Ru in P6_3/mmc, no. 194, (0001) cleavage through a layer of substitutional Ni on Ru sites, Γ_Ni = 3.95 nm⁻² (1 per 4 primitive 2D cells), cell charge q = 0, cleaved between atomic planes spaced by 2.13 Å
functional: DFT (r2SCAN)
decohesion energy without relaxation at a separation of 2.2 Å beyond the equilibrium interplanar spacing: 5.052 J/m²
unrelaxed cleavage energy at full separation: 5.531 J/m²

BaZrO3 in Pm-3m, cleavage on the (100) plane, cubic perovskite structure, cut between atomic planes 2.10 Å apart, with Zr and O outermost on one side and Ba and O on the other
functional: DFT (r2SCAN)
remark: may depend on the slab's thickness
unrelaxed cleavage energy at full separation: 2.559 J/m²

Si in P6_3/mmc, no. 194, mode I cleavage on (10-10), lonsdaleite structure, fracture between atomic layers separated by 2.21 Å
functional: DFT (r2SCAN)
decohesion energy without relaxation at a separation of 0.15 Å beyond the equilibrium interplanar spacing: 0.102 J/m²
decohesion energy without relaxation at a separation of 0.3 Å beyond the equilibrium interplanar spacing: 0.345 J/m²
decohesion energy without relaxation at a separation of 0.45 Å beyond the equilibrium interplanar spacing: 0.661 J/m²
decohesion energy without relaxation at a separation of 0.6 Å beyond the equilibrium interplanar spacing: 1.010 J/m²
decohesion energy without relaxation at a separation of 0.8 Å beyond the equilibrium interplanar spacing: 1.475 J/m²
decohesion energy without relaxation at a separation of 1.05 Å beyond the equilibrium interplanar spacing: 1.996 J/m²

Ir in Fm-3m, no. 225, (111) cleavage through a layer of substitutional Se on Ir sites, Γ_Se = 3.91 nm⁻² (1 per 4 primitive 2D cells), cell charge q = 0, cleaved between atomic planes spaced by 2.22 Å
functional: DFT (r2SCAN)
decohesion energy without relaxation at a separation of 0.25 Å beyond the equilibrium interplanar spacing: 0.423 J/m²
decohesion energy without relaxation at a separation of 0.45 Å beyond the equilibrium interplanar spacing: 1.038 J/m²
decohesion energy without relaxation at a separation of 0.65 Å beyond the equilibrium interplanar spacing: 1.658 J/m²
decohesion energy without relaxation at a separation of 0.9 Å beyond the equilibrium interplanar spacing: 2.318 J/m²
decohesion energy without relaxation at a separation of 1.4 Å beyond the equilibrium interplanar spacing: 3.185 J/m²
decohesion energy without relaxation at a separation of 2.2 Å beyond the equilibrium interplanar spacing: 3.760 J/m²

TiSi in Pnma, no. 62, mode I cleavage on (010), FeB-type structure, b < c < a setting, cleaved across a 1.82 Å interplanar gap, both faces terminated by Ti and Si
functional: DFT (r2SCAN)
decohesion energy without relaxation at a separation of 1.4 Å beyond the equilibrium interplanar spacing: 3.410 J/m²
decohesion energy without relaxation at a separation of 1.9 Å beyond the equilibrium interplanar spacing: 3.904 J/m²
decohesion energy without relaxation at a separation of 2.6 Å beyond the equilibrium interplanar spacing: 4.225 J/m²
decohesion energy without relaxation at a separation of 3.6 Å beyond the equilibrium interplanar spacing: 4.386 J/m²
unrelaxed cleavage energy at full separation: 4.448 J/m²

Co in P6_3/mmc, no. 194, mode I cleavage on (10-11), cleaved between atomic layers spaced 1.56 Å apart
functional: DFT-PBEsol
decohesion energy without relaxation at a separation of 0.15 Å beyond the equilibrium interplanar spacing: 0.176 J/m²
decohesion energy without relaxation at a separation of 0.3 Å beyond the equilibrium interplanar spacing: 0.594 J/m²
decohesion energy without relaxation at a separation of 0.45 Å beyond the equilibrium interplanar spacing: 1.135 J/m²
decohesion energy without relaxation at a separation of 0.56 Å beyond the equilibrium interplanar spacing: 1.560 J/m²
decohesion energy without relaxation at a separation of 0.6 Å beyond the equilibrium interplanar spacing: 1.716 J/m²
decohesion energy without relaxation at a separation of 0.8 Å beyond the equilibrium interplanar spacing: 2.468 J/m²

CoSi2 in Fm-3m, no. 225, (111) cleavage through a layer of substitutional Cu on Co sites, fluorite lattice, Cu sheet at 2.05 per nm² = 1 per 4 2D primitive cells, neutral cell, interplanar spacing at the cut 1.53 Å, Si termination on both cleaved faces
functional: DFT (r2SCAN)
unrelaxed cleavage energy at full separation: 3.331 J/m²

Cu in Fm-3m, cleavage through a sheet of Mn on Cu sites in the (100) plane, 3.92 Mn per nm² or 1 per 4 primitive cells of the plane, neutral cell, cut between atomic planes 1.79 Å apart
functional: DFT (r2SCAN)
decohesion energy without relaxation at a separation of 0.25 Å beyond the equilibrium interplanar spacing: 0.245 J/m²
decohesion energy without relaxation at a separation of 0.45 Å beyond the equilibrium interplanar spacing: 0.649 J/m²
decohesion energy without relaxation at a separation of 0.58 Å beyond the equilibrium interplanar spacing: 0.945 J/m²
decohesion energy without relaxation at a separation of 0.65 Å beyond the equilibrium interplanar spacing: 1.106 J/m²
decohesion energy without relaxation at a separation of 0.9 Å beyond the equilibrium interplanar spacing: 1.653 J/m²
decohesion energy without relaxation at a separation of 1.4 Å beyond the equilibrium interplanar spacing: 2.480 J/m²

SiO2 in P41212, cleavage on the (001) plane, α-cristobalite structure, cut between atomic planes 0.79 Å apart, with O outermost on both sides
functional: DFT (r2SCAN)
decohesion energy without relaxation at a separation of 0.15 Å beyond the equilibrium interplanar spacing: 0.252 J/m²
decohesion energy without relaxation at a separation of 0.3 Å beyond the equilibrium interplanar spacing: 0.831 J/m²
decohesion energy without relaxation at a separation of 0.45 Å beyond the equilibrium interplanar spacing: 1.545 J/m²
decohesion energy without relaxation at a separation of 0.6 Å beyond the equilibrium interplanar spacing: 2.277 J/m²
decohesion energy without relaxation at a separation of 0.8 Å beyond the equilibrium interplanar spacing: 3.178 J/m²
decohesion energy without relaxation at a separation of 1.05 Å beyond the equilibrium interplanar spacing: 4.100 J/m²

Cu3Au in Pm-3m, cleavage on the (100) plane, L12 structure, cut between atomic planes 1.87 Å apart, with Cu outermost on one side and Cu and Au on the other
functional: DFT (r2SCAN)
decohesion energy without relaxation at a separation of 1.05 Å beyond the equilibrium interplanar spacing: 1.781 J/m²
decohesion energy without relaxation at a separation of 1.4 Å beyond the equilibrium interplanar spacing: 2.249 J/m²
decohesion energy without relaxation at a separation of 1.9 Å beyond the equilibrium interplanar spacing: 2.665 J/m²
decohesion energy without relaxation at a separation of 2.6 Å beyond the equilibrium interplanar spacing: 2.943 J/m²
decohesion energy without relaxation at a separation of 3.6 Å beyond the equilibrium interplanar spacing: 3.076 J/m²
unrelaxed cleavage energy at full separation: 3.110 J/m²

VAl3 in I4/mmm, no. 139, mode I cleavage on (110), D0₂₂, cleaved between planes 1.32 Å apart, Al-terminated on one face and V+Al-terminated on the other
functional: DFT (r2SCAN)
remark: r2SCAN probably overstates the clean faces' magnetism
decohesion energy without relaxation at a separation of 1.4 Å beyond the equilibrium interplanar spacing: 3.000 J/m²
decohesion energy without relaxation at a separation of 1.9 Å beyond the equilibrium interplanar spacing: 3.518 J/m²
decohesion energy without relaxation at a separation of 2.6 Å beyond the equilibrium interplanar spacing: 3.847 J/m²
decohesion energy without relaxation at a separation of 3.6 Å beyond the equilibrium interplanar spacing: 4.028 J/m²
unrelaxed cleavage energy at full separation: 4.107 J/m²